DFT results

monoclinic HfO₂, defect pair of silicon substituting for hafnium and tin substituting for hafnium, charge -1, spin 1/2, about C1 symmetry, nucleus: Si with 4 O at 1.65 to 1.72 Å, part of the defect, 3.92 Å from the atom with the most spin
functional: r2SCAN on HSE06 geometries
remark: this charge is never the stable one
net spin within the atom's Voronoi cell: 0.009 electrons

wurtzite GaN (P63mc), Fe on Ga's site next to Li on Ga's site, charge 0, spin 5/2, about C1 symmetry, nucleus: Fe with 4 N at 1.85 to 1.95 Å, part of the defect and with the most spin
functional: r2SCAN on HSE06 geometries
remark: the ground state is unsure; may be spin-contaminated
net spin within the atom's Voronoi cell: 3.531 electrons

wurtzite ZnO (P6₃mc, No. 186), defect pair of silver substituting for zinc and nitrogen substituting for oxygen, charge +2, spin 1, about Cs symmetry, nucleus: Ag with 1 N at 2.13 Å and 2 O at 2.25 Å, part of the defect, 2.13 Å from the atom with the most spin
functional: PBEsol on HSE06 geometries
net spin within the atom's Voronoi cell: 0.172 electrons

monoclinic ZrO₂ (P2₁/c, No. 14), defect pair of chlorine substituting for oxygen and fluorine substituting for oxygen, charge -1, spin 1/2, on the O site with 3 Zr at a mean 2.09 Å and the O site with 3 Zr at a mean 2.09 Å, about C1 symmetry, nucleus: Zr with 6 O at 2.09 to 2.37 Å and 1 Cl at 2.49 Å, with the most spin
functional: HSE06
remark: this charge is never the stable one
net spin within the atom's Voronoi cell: 0.330 electrons
local s-channel spin population (PAW-sphere projection): 0.027 electrons
net p-electron spin within the atom's projector augmented-wave sphere: 0.001 electrons
integrated d spin density inside the atomic PAW sphere: 0.241 electrons

ordered Hf₀.₅Zr₀.₅O₂ (Pc, No. 7), defect pair of lanthanum substituting for zirconium and tungsten substituting for hafnium, polar orthorhombic phase, Hf and Zr in alternate (001) planes, charge -3, spin 1, about C1 symmetry, nucleus: Hf with 7 O at 2.06 to 2.24 Å, 3.34 Å from the atom with the most spin
functional: HSE06
net spin within the atom's Voronoi cell: 0.017 electrons
integrated d spin density inside the atomic PAW sphere: 0.011 electrons

zinc-blende GaAs (F4̄3m, No. 216), defect pair of boron substituting for gallium and a hydrogen interstitial defect, charge 0, spin 1/2, about C3v symmetry, nucleus: Ga with 4 As at 2.44 to 2.46 Å, 5.95 Å from the atom with the most spin, mean of 3 alike
functional: r2SCAN on HSE06 geometries
net spin within the atom's Voronoi cell: 0.014 electrons

beta-Ga2O3 (C2/m), F on O's site next to Zn on Ga's site, charge +1, spin 1/2, on the Ga site with 4 O at a mean 1.84 Å and the O site with 3 Ga at a mean 1.91 Å, about C1 symmetry, nucleus: Zn with 3 O at 1.86 to 1.96 Å and 1 F at 2.02 Å, part of the defect, 1.96 Å from the atom with the most spin
functional: PBEsol on HSE06 geometries
net spin within the atom's Voronoi cell: 0.010 electrons

rutile SnO₂, defect pair of fluorine substituting for oxygen and zinc substituting for tin, charge 0, spin 1/2, about Cs symmetry, nucleus: Sn with 6 O at 2.03 to 2.09 Å, 4.8 Å from the atom with the most spin, mean of 2 alike
functional: r2SCAN on HSE06 geometries
net spin within the atom's Voronoi cell: 0.000 electrons

cubic In₂O₃, gold substituting for indium, charge +1, spin 1/2, on the In site with 6 O at a mean 2.18 Å, about Ci symmetry, nucleus: Au with 6 O at 2.03 to 2.27 Å, part of the defect and with the most spin
functional: DD-PBE0 on HSE06 geometries
remark: this charge is never the stable one
net spin within the atom's Voronoi cell: 0.380 electrons

cubic Y₂O₃ (Ia3̄, No. 206), defect pair of fluorine substituting for oxygen and fluorine substituting for oxygen, charge -1, spin 1/2, about C1 symmetry, nucleus: F with 4 Y at 2.34 to 2.49 Å and 1 F at 2.49 Å, part of the defect, 2.34 Å from the atom with the most spin
functional: HSE06
net spin within the atom's Voronoi cell: 0.002 electrons
net p-electron spin within the atom's projector augmented-wave sphere: 0.001 electrons

InGaZnO4 (P2/m), Rh on Ga's site, Ga and Zn ordered in rows, charge 0, spin 1, about Cs symmetry, nucleus: Rh with 5 O at 2.01 to 2.05 Å, part of the defect and with the most spin
functional: PBEsol on HSE06 geometries
net spin within the atom's Voronoi cell: 1.332 electrons

hexagonal La2O3 (P-3m1), N on O's site next to N on O's site, charge +2, spin 1, on the O site with 6 La at a mean 2.73 Å and the O site with 4 La at a mean 2.39 Å, about Cs symmetry, nucleus: La with 6 O at 2.31 to 2.86 Å and 1 N at 2.70 Å, 2.7 Å from the atom with the most spin, mean of 2 alike
functional: r2SCAN on HSE06 geometries
net spin within the atom's Voronoi cell: 0.037 electrons

4H-SiC, defect pair of beryllium substituting for silicon and an oxygen interstitial defect, 4H polytype, charge -1, spin 1/2, on the quasi-cubic site of Si, about Cs symmetry, nucleus: Si with 4 C at 1.81 to 1.88 Å, 1.81 Å from the atom with the most spin, mean of 2 alike
functional: DD-PBE0 on HSE06 geometries
net spin within the atom's Voronoi cell: 0.009 electrons

β-Si3N4 (P63/m), Ir on Si's site, charge -2, spin 1/2, about C1 symmetry, nucleus: Si with 4 N at 1.66 to 1.78 Å, 2.78 Å from the atom with the most spin
functional: DD-PBE0 on HSE06 geometries
remark: the ground state is unsure
net spin within the atom's Voronoi cell: 0.032 electrons

diamond-cubic Ge, iron interstitial defect, at the measured lattice, charge +1, spin 3/2, about C3v symmetry, nucleus: Ge with 4 Ge at 2.44 to 2.49 Å and 1 Fe at 2.92 Å, 2.92 Å from the atom with the most spin, mean of 3 alike
functional: HSE06
net spin within the atom's Voronoi cell: -0.019 electrons
local s-channel spin population (PAW-sphere projection): 0.002 electrons
net p-electron spin within the atom's projector augmented-wave sphere: -0.014 electrons
integrated d spin density inside the atomic PAW sphere: 0.002 electrons

diamond cubic Si, substitutional bismuth, charge 0, spin 1/2, about Td symmetry, nucleus: Si with 4 Si at 2.36 Å, 6.67 Å from the atom with the most spin, mean of 4 alike
functional: DD-PBE0 on HSE06 geometries
remark: the cell is far too small for this state
net spin within the atom's Voronoi cell: 0.004 electrons